compound; symmetry; case; theory; density of states within about 0.2 eV of the Fermi level [states/eV per atom]
MgRhZn; -; slab model of the (001) surface, about 14 Å thick (on the ordered crystal's own axes), with In for the outermost Mg; GGA-PBEsol; 0.479
YScCu; P4/nmm; (100) face, 11.1 Å film; GGA-PBEsol; 1.352